First-principles data

We ran DFT-r2SCAN on Ca3FeRuS8 (R3m) and found that its net moment is 0.29 μB per atom.

When C6H12CuN2O8 (P-1) is calculated with r²SCAN+D3(BJ), the net moment is 0.03 μB per atom.

When MgCdCo2Ni2In2 (P-4m2) is calculated with DFT-HSE06, the net moment is 0.44 μB per atom.

When RhFe7 (Fm-3m) (on the lattice of RhNi7) is calculated with DFT-PBEsol, the net moment is 0.99 μB per atom.

We ran WC on CoCuP (F-43m) (on the lattice of CoCuAs) and found that its net moment is 0.00 μB per atom.

We ran optB86b-vdW on La2CoPt3Ge4 (P-4m2) (ferromagnetically ordered) and found that its net moment is 0.11 μB per atom.

When NbV2Sn6 (C222) is calculated with DFT-PBEsol, the net moment is 0.14 μB per atom.

When KMnBiCl6 (P312) (spins alternating (10-10) planes) is calculated with DFT-r2SCAN, the net moment is 0.00 μB per atom.